Computed values

Calculations on tetrakis(dimethylamido)hafnium adsorbed on a full inhibitor layer of aniline (bound by aniline + OH* → C6H6N* + H2O; 3.9 per nm²), less one molecule per cell, on amorphous Ta2O5 with 4.7 OH per nm² (1.27 nm² cell, gas at 10 Pa) with transition-state theory on r²SCAN+rVV10 (remark: not checked against measurements; one patch of a glass that a learned potential made; the slab has a lower form; with estimated vibrations) yield a log10 θeq of the intact molecule at 250 °C, neglecting reactions of -8.5.